Within SevenNet-l3i5 (machine-learned potential), VNbO4 in I41md is found to have a shear modulus (Hill average) of 64.68 GPa, a Young's modulus (Hill average) of 175.1 GPa, an elastic constant C11 of 401.1 GPa, an elastic constant C12 of 44.40 GPa, an elastic constant C13 of 146.3 GPa and an elastic constant C33 of 321.9 GPa. HfZr4TiN6 in Cm, monoclinic was studied in PET-MAD-S 1.6 (machine-learned potential), where its shear modulus (Hill average) equals 168.8 GPa, its Young's modulus (Hill average) equals 409.5 GPa and its Poisson's ratio (Hill average) equals 0.213. Mg2CdZnO4 in P4/mmm, tetragonal was studied in MACE-MPA-0 (machine-learned potential), where its shear modulus (Hill average) equals 68.67 GPa, its Young's modulus (Hill average) equals 178.0 GPa, its elastic constant C11 equals 221.7 GPa, its elastic constant C12 equals 110.3 GPa, its elastic constant C13 equals 108.0 GPa and its elastic constant C33 equals 215.3 GPa. GaAlB2N4 in Cm was studied in PET-OMat-S+D3(BJ) (machine-learned potential), where its shear modulus (Hill average) equals 162.4 GPa, its Young's modulus (Hill average) equals 400.5 GPa, its Poisson's ratio (Hill average) equals 0.233, its Vickers hardness (empirical estimate) equals 24.53 GPa, its longitudinal speed of sound in a polycrystal equals 10.34 km/s and its transverse speed of sound in a polycrystal equals 6.099 km/s.